First-principles data

| compound | case | functional | remark | formation enthalpy [eV] |
|---|---|---|---|---|
| alpha-Ga4GeO8 | neutral vacant oxygen site (next to 1 Ga and 2 Ge), 26-atom cell, from the pure elements | PBE+D3(BJ) | doubtful: it includes the strain energy of another functional's geometry | 4.0 |